DFT results

With HSE06 ΔSCF on r2SCAN+rVV10 geometries, we obtain for a surface In atom (bonded to 5 O, and to O of the adsorbate; 0.9 Å below the adsorbate-free surface's top heavy atom; one of 2 alike) beside reacted acetylacetone (enol) (split into C5H7O2 (on In) and H (on O)) on (111)-oriented bixbyite In$_{2}$O$_{3}$ with a bare surface (adsorption density 0.56 nm⁻²) (remark: other products may be lower) a XPS chemical shift of In 3d5/2 from the substrate component of 0.14 eV.
With PBEsol ΔSCF on r2SCAN+rVV10 geometries, we obtain for a surface In atom (bonded to 6 O; 3.7 Å below the adsorbate-free surface's top heavy atom) beside reacted InEt3 (split into C4H10In (on O) and C2H5 (on In)) on bare a-InGaZnO$_{4}$ surface (adsorption density 0.86 nm⁻²) (remark: its lab check passed, but had no case like this; one small patch, and a learned potential made the glass; other products may be lower) a XPS chemical shift of In 3d5/2 from the substrate component of 0.03 eV.
With HSE06 ΔSCF on r2SCAN+rVV10 geometries, we obtain for a surface In atom (bonded to 3 P, and to N of the adsorbate; 0.1 Å below the adsorbate-free surface's top heavy atom) beside the adsorbed product of the step SiMe3(NMe2) → SiMe3* + NMe2* on bare InP (110) substrate (adsorption density 0.68 nm⁻²) (remark: its lab check passed, but had no case like this; the product may have lower forms) a XPS chemical shift of In 3d5/2 from the substrate component of -0.41 eV.
Calculations on an In atom (in C2H6In; bonded to 2 C, and to O of the surface) of reacted InMe3 (split into C2H6In (on O) and CH3 (on Si)) on dried amorphous SiO2, with strained, exposed Si and 1.4 free OH per nm² (coverage 0.69 per nm²) with HSE06 ΔSCF on r2SCAN+rVV10 geometries (remark: not checked against measurements; one small patch, and a learned potential made the glass; the surface is metastable, as it has a lower form; other products may be lower) yield a ΔBE(In 3d5/2) vs. In bonded to 3 C in InMe3(g) of 0.61 eV.
Calculations on an In atom (in C2H6In; bonded to 2 C, and to 2 F of the surface) of reacted InMe3 (split into C2H6In (on F) and CH3 (on Al)) on amorphous Al$_{2}$O$_{3}$ with a surface fluorine density of 7.2 nm⁻² (adsorption density 0.90 nm⁻²) with r2SCAN ΔSCF on r2SCAN+rVV10 geometries (remark: not checked against measurements; one small patch, and a learned potential made the glass; the surface is metastable, as it has a lower form; other products may be lower) yield a ΔBE(In 3d5/2) vs. In bonded to 3 C in InMe3(g) of 1.92 eV, an initial-state part of the In 3d5/2 shift (relative to In bonded to 3 C in gaseous InMe3) of 2.48 eV and a final-state (screening) part of the In 3d5/2 shift (relative to In bonded to 3 C in gaseous InMe3) of -0.56 eV.
With PBEsol ΔSCF on r2SCAN+rVV10 geometries, we obtain for an In atom (bonded to 3 C, and to N of the surface) of intact adsorbed InMe3 on Si(100)-(2×1), with one NH2 and one H on each dimer, and every NH2 on the same side of the row (coverage 0.85 per nm²) (remark: not checked against measurements) a ΔBE(In 3d5/2) vs. In bonded to 3 C in InMe3(g) of -2.71 eV.